First-principles data

Calculations on an O atom (bonded to 1 In and 3 Zn; 2.61 Å from the defect) at an O vacancy holding two H (charge +2; as one H on metal and a hydroxyl; the missing O was bonded to 2 In, 1 Ga and 1 Zn; nearest metals Ga at 1.9 Å, Zn at 2.1 Å, In at 2.3 Å, In at 2.5 Å and Zn at 3.3 Å) in amorphous InGaZnO4 (cooled at 3 K/ps) with LAK on r2SCAN geometries (remark: such values missed their lab check; a learned potential made the glass) yield a nuclear quadrupole coupling constant C_Q of ¹⁷O of -1.94 MHz.